Simulation summary

Task: estimate the harmonic transition-state theory on rev-vdW-DF2 result for the reaction Mo(CH2CHCH2)Cp(CO)2* → Mo(CH2CHCH2)Cp(CO)* + CO* on Mo(110) precovered with 2.9 CH2CHCH2 per nm² (periodic surface cell of 1.75 square nanometres) (remark: this method missed its lab check on clean surfaces' barriers; the layer rearranges into a higher form than its reference, and a lower one may exist; the search may have missed a lower arrangement of the layer; only an estimate, as no saddle converged; may be too fast, as any rise to the separated fragments isn't counted).
Answer: common logarithm of the reaction probability per surface collision from the gas phase at 300 °C, layer blocking not included 0.0